Crystal & Symmetry & System & Theory & Remark & Result & lab value \\
\hline
(110) Heusler Ni2TaGa surface & - & - & RPBE & - & adsorption energy of intact NH3 (RPBE) -1.10 eV & - \\
(111) α-TiPd surface & - & - & r²SCAN & - & surface energy per unit area 1.74 J m⁻² & - \\
TiV2O4 & Fd-3m & (100) surface & r²SCAN+U & with the H2O split & adsorption energy E_ads of H2O on a surface metal or metalloid cation -1.60 eV; cation-site adsorption energy of CO relative to that of H2O 0.29 eV & - \\
rock-salt ScN & Fm-3m & - & r²SCAN+rVV10 & - & mass density 4.33 g/cc; E_coh 6.76 eV/atom & density 4.21 g/cm³ (cubic, theoretical density), cohesive energy 6.7 eV per atom (rock-salt) \\
(10-11) rhombohedral Ca2Pd3Cu surface & R-3m & - & r²SCAN+rVV10 & - & electron work function 3.00 eV & - \\
cubic pyrochlore Ca2Ta2O7 & - & - & r²SCAN+rVV10 & - & (001) surface energy (lowest-energy termination) 1.523 J m⁻² & - \\
TmIrO4 & P2/c & - & r²SCAN & - & incompressibility 161 GPa & - \\
tetragonal Ba12V4O19 & P4/m & - & r²SCAN & - & average surface energy γ_avg of the Wulff particle 0.60 J m⁻²; relative area of the most exposed facet family in the Wulff construction 46 %; flatness of the minimum-surface-energy crystal shape 1; degree of elongation of the equilibrium particle shape 1.239; equilibrium crystal shape (ECS) sphericity Ψ 0.94; energy of formation of a 5 nm nanocrystal -2.790 eV/atom & - \\
Y7Zr8NbN16 & P-1 & - & r²SCAN & - & volume 12.9 Å^3/atom & - \\
orthorhombic GeF2 & P212121 & - & HSE06 & - & calculated band gap Eg 5.24 eV & - \\
monoclinic NiPtSi2 & P21/m & interstitial H & r²SCAN & - & single-atom hydrogen binding energy in the host -0.94 eV; volume change on inserting one H atom 4.3 Å3; ΔM_tot of the cell on adding one H atom 0.00 Bohr magnetons & - \\
tetragonal Ba3Ce2O7 & I4/mmm & - & r²SCAN & - & formation energy from the elements -3.29 eV/atom & - \\
trigonal NaTa2N3 & P-3m1 & - & r²SCAN & - & formation energy from the elements -1.10 eV/atom & - \\
Ho2O2Se & P-3m1 & - & optB86b-vdW & - & mass density 8.66 g/cc; energy relative to competing phases -94 meV/atom & - \\
LiNi2O4 & Imma & - & HSE06 & - & calculated band gap Eg 1.84 eV & - \\
MgGeTeO6 & P-31c & - & r²SCAN & - & formation energy from the elements -1.81 eV/atom & - \\